{"formula": "Ga2BP3", "sg": "Cc, No. 9", "xc": "HSE06@PBE", "computed max. energy gap near E_F [eV]": 1.728, "computed energy of the lowest unoccupied state relative to the highest occupied state [eV]": 1.728}
{"formula": "Mg2Zn3O5", "sg": "R3m, No. 160", "case": "neutral magnesium self-interstitial, 30-atom cell", "xc": "PBE+D3", "computed max. energy gap near E_F [eV]": 0.626, "computed energy of the lowest unoccupied state relative to the highest occupied state [eV]": 0.626, "experimental value": "Zn0.6Mg0.4O (alloy, wurtzite, P63mc): optical gap = 4.35 eV (film, 298 K, direct-gap plot, excitonic edge, barrier layer, optical transmittance)"}
{"formula": "Sn3GeO8", "sg": "Immm, No. 71", "case": "neutral oxygen self-interstitial, 24-atom cell", "xc": "HSE06@PBE", "computed max. energy gap near E_F [eV]": 2.846, "computed energy of the lowest unoccupied state relative to the highest occupied state [eV]": 2.846}
{"formula": "SnGeSi4N8", "sg": "R3m, No. 160", "xc": "r²SCAN+rVV10", "computed max. energy gap near E_F [eV]": 2.643, "computed energy of the lowest unoccupied state relative to the highest occupied state [eV]": 2.643}